DFT results

| compound | space group | system | functional | result |
|---|---|---|---|---|
| WTi2SiC4(11-20) surface | P3m1 | 4.8 Å film | r2SCAN | average nearest-neighbor distance 1.915 angstrom; vertical distance between the film's topmost and bottommost nuclei 3.310 angstrom; closest atom–atom distance 1.796 angstrom |
| TaIr2 | P-1 | - | r2SCAN | average DOS within approximately ±0.4 eV of the Fermi level 0.560 states/eV per atom |